{"compound": "Ca3BN3", "space_group": "P4/mmm", "system": "under biaxial strain of -3.6% in the (001) plane", "method": "PBEsol", "strain component in the direction normal to (001) [%]": 2.656}